{"compound": "Sn5Si2C", "space_group": "P3m1, no. 156", "system": "under an applied pressure of 8 GPa", "method": "HSE06", "calculated bandgap energy [eV]": 0.00}